DFT results

According to r²SCAN, Si2HCl (P3m1) has a mean atomic volume of 21.6 A^3/atom. At the HSE06 level, Fe3Al2Si3O12 (Ia-3d) (remark: the magnetic order is undecided) shows a maximum local magnetic moment of 3.58 μB, a spontaneous magnetization of 0.24 T and a magnetic energy difference ΔE = E$_{other}$ − E$_{FM}$ (lowest-energy other order) of -2 meV per magnetic atom. At the r²SCAN level, rock-salt GeS (Fm-3m) shows a heat of formation of -0.14 eV atom⁻¹. In the lab, GeS (Pnma) shows a formation enthalpy of -69 kJ/mol, or -0.358 eV/atom (298 K). According to r²SCAN, the (01-15) surface of LaScHf2N4 (R-3m) has a specific surface energy of 1.53 J/m2. According to r²SCAN+rVV10, As$_{2}$Se$_{3}$Y$_{4}$ (P$\bar{3}$m1) has a heat of formation of -1.93 eV atom⁻¹. At the r²SCAN level, Th$_{3}$Si$_{2}$ (thorium silicide) (P4/mbm) shows a density of 9.71 g/cm3, an energy relative to competing phases of -53 meV/atom, a cohesion energy of 6.11 eV atom⁻¹ and a DOS at E$_{F}$ of 0.81 per eV per atom. As measured, it has a density of 9.79 g/cm³ (X-ray). At the r²SCAN+rVV10 level, germanium ditelluride (P$\bar{3}$m1) shows a density of 6.69 g/cm3, an energy relative to competing phases of 98 meV/atom, a cohesion energy of 2.97 eV atom⁻¹ and a DOS at E$_{F}$ of 0.50 per eV per atom. According to r²SCAN, Cr4GeS8 (I-4m2) has a maximum local magnetic moment of 2.57 μB, a spontaneous magnetization of 0.00 T and a magnetic energy difference ΔE = E$_{other}$ − E$_{FM}$ (lowest-energy other order) of -16.6 meV per magnetic atom.